{"compound": "KNaS", "space_group": "P63/mmc", "method": "GGA-PBEsol", "volume [Å^3/atom]": 24.8}
{"compound": "Ca4PCl5", "space_group": "C2/m", "system": "+1% uniaxial strain along [100]", "method": "r²SCAN", "εs": 7.1}